Calculations on a Si atom (bonded to 1 O at 1.66 Å and 3 Si at 2.36 to 2.42 Å; 0.8 Å into the Si0.75Ge0.25 from the interface) in a stack of SiO2/Si0.75Ge0.25(001) stack with the Si0.75Ge0.25 coherently strained to silicon with HSE06 ΔSCF (remark: atoms' shifts narrowly missed their lab check; one small model of the interface; the alloy is an ordered stand-in; the frozen core made Si's shifts 12% too large in test molecules) yield a Si 2p BE shift (reference: mean peak position inside the Si0.75Ge0.25) of 0.99 eV.
Calculations on gaseous Ga(CH2SiMe3)Cl2 (name: dichloro(trimethylsilylmethyl)gallium) with ωB97M-V without VV10//ωB97X-D3(BJ) (remark: not checked against measurements) yield an average static electronic dipole polarizability of 19.3 Å³.
With PBEsol on rescaled r2SCAN geometries, we obtain for a self-supporting film (orientation (111), thickness 1.83 nm) of titanium nitride [Fm-3m, No. 225] (15 atomic layers, both faces Ti-terminated) (remark: not checked against measurements) an energy per atom relative to the bulk crystal at 0 K (excess atoms referenced to Ti metal) of 0.116 eV/atom and an excess energy per unit nominal surface area at 0 K with metallic titanium as the reference for surplus atoms of 1.81 J/m².
Calculations on a surface Ti atom (bonded to 5 O, and to Cl of the adsorbate; 0.7 Å below the adsorbate-free surface's top heavy atom; one of 3 alike) beside the adsorbed product of the step HfCl4 → HfCl3* + Cl* on bare anatase TiO2(101) (coverage 0.86 per nm²) with r2SCAN on r2SCAN+rVV10 geometries (remark: the product may have lower forms) yield a ground-state QTAIM charge of Ti of 2.29 e and a range of initial-state Ti 2p3/2 core-level shifts among like atoms (max − min) of 0.24 eV.